Computed values

formula  functional  distance to the nearest Au atom (at its lowest site) [Å]  height above the clean surface's outermost atom (at its lowest site) [Å]  Bader charge (at its lowest site) [e]  magnitude of its Hirshfeld spin moment (at its lowest site) [μB]  energy in the hcp hollow less that in the fcc hollow [eV]
individual platinum atom adsorbed on the (111) surface of gold under an equibiaxial compressive strain of 1.5%  r2SCAN+rVV10  2.59  1.86  -0.15  0.00  0.093